crystal & space group & system & functional & remark & result \\
\hline
Sc2AlInN4 & Pmm2 & (001) plane strained biaxially by -2.4%, remaining dimensions unchanged & PBEsol & - & directional harmonic mean hole mass ⟨1/mh*⟩⁻¹ 0.579 m_0; mean biaxial stress (tension positive) -13.97 GPa \\
Mg2Zn3Cd3O8 & Pm & - & PBEsol & - & directional harmonic mean hole mass ⟨1/mh*⟩⁻¹ 0.387 m_0 \\
GeBi3SbTe7 & P3m1 & - & rev-vdW-DF2 & - & directional harmonic mean hole mass ⟨1/mh*⟩⁻¹ 0.070 m_0 \\
Sc4In3YN8 & Pm & - & mBJ & - & directional harmonic mean hole mass ⟨1/mh*⟩⁻¹ 0.785 m_0 \\
Al2TaNbN4O2 & P1 & -2% biaxial strain in the (001) plane & PBE & - & directional harmonic mean hole mass ⟨1/mh*⟩⁻¹ 2.173 m_0; strain energy 6.226 meV atom⁻¹; mean biaxial stress (tension positive) -2.826 GPa \\
LuGe2TaO6 & Fm-3m & - & LDA & doubtful & directional harmonic mean hole mass ⟨1/mh*⟩⁻¹ 1.624 m_0 \\
rhombohedral lanthanum aluminum oxide & R-3c & (0001) plane strained biaxially by +3%, remaining dimensions unchanged & LDA & - & directional harmonic mean hole mass ⟨1/mh*⟩⁻¹ 1.049 m_0; strain energy 27.43 meV atom⁻¹; mean biaxial stress (tension positive) 13.48 GPa \\
ordered Hf0.75Zr0.25S2 & I-42m & - & LDA & - & directional harmonic mean hole mass ⟨1/mh*⟩⁻¹ 0.376 m_0 \\
Li2CdSiO4 & C222_1 & +1.5% [001] uniaxial strain & SCAN & doubtful & directional harmonic mean hole mass ⟨1/mh*⟩⁻¹ 3.073 m_0 \\
Ga5PAs4 & Cm & - & r2SCAN & - & directional harmonic mean hole mass ⟨1/mh*⟩⁻¹ 0.143 m_0 \\
BaAl2ZrO6 & P4/mmm & - & PBE & doubtful & directional harmonic mean hole mass ⟨1/mh*⟩⁻¹ 1.961 m_0 \\
Ga2Al2SnO8 & C2/m & -1% biaxial strain in the (100) plane & PBEsol & doubtful & directional harmonic mean hole mass ⟨1/mh*⟩⁻¹ 3.647 m_0 \\
YNbO4 & Cmmm & - & PBE & - & directional harmonic mean hole mass ⟨1/mh*⟩⁻¹ 2.320 m_0 \\
orthorhombic tridymite (silicon dioxide) & C222_1 & (100) in-plane biaxial strain of +3% & PBE & doubtful & directional harmonic mean hole mass ⟨1/mh*⟩⁻¹ 1.880 m_0 \\
h-BN & P63/mmc & +1.5% shear strain between [11-20] and [1-100] & non-SCC DFTB+LJ (tight binding) & doubtful & directional harmonic mean hole mass ⟨1/mh*⟩⁻¹ 0.951 m_0 \\
Y2In3N5 & Immm & - & r2SCAN & doubtful & directional harmonic mean hole mass ⟨1/mh*⟩⁻¹ 0.499 m_0 \\